DFT results

| Compound | Symmetry | Case | Functional | Remark | Result |
|---|---|---|---|---|---|
| CuF₅Mn | P2₁/c, #14 | - | DFT (r2SCAN) | - | magnetic moment 0.00 μB per atom |
| DyInLi₂ | Fm3̄m, #225 | - | r2SCAN+rVV10 | - | computed band gap 0.00 eV |
| As₄Ga₃In | Amm2, #38 | ε_biax = +4.5% in the (001) plane, all other strains zero | DFT (r2SCAN) | without LO-TO splitting | highest zone-center phonon 230 cm⁻¹ |
| Cs2PbSnF6 | P4/mmm | - | DFT (r2SCAN) | - | electron effective mass 0.40 electron masses |